Simulation summary

corundum (Al2O3), F-on-O substitution (F_O), charge 0, spin 1/2, about C2 symmetry, nucleus: Al with 6 O at 1.86 to 1.99 Å, 3.51 Å from the atom with the most spin, mean of 2 alike by HSE06 (remark: this charge is never the stable one; the isotropic part lacks core polarization) -> isotropic hyperfine parameter a for ²⁷Al 18.6 MHz, ²⁷Al anisotropic hyperfine constant b (A∥ = a + 2b) 0.60 MHz